DFT results

## (1 1 0) NiCuO4 surface (Imma), 4.0 Å thick layer
DFT-r2SCAN results
remark: doubtful
density of states within about 0.2 eV of the Fermi level: 0.364 states/eV per atom
spin polarisation near the Fermi level: -99.81 %

## Fe2SbAsS2 (P-1), (001) surface, 10.8 Å film
DFT-PBE results
remark: doubtful
work function: 4.52 eV

## Sr2HfZrO6 (P4/mbm)
PBEsol+U results
electron effective mass: 0.68 electron masses

## CdZnTe2 (P3m1), Mn substituting for Zn, under +2% of biaxial strain in the (0001) plane, 11.1% Mn
DFT-PBE results
theoretical widest gap near the Fermi level: 0.636 eV
theoretical gap between filled and empty levels: 0.636 eV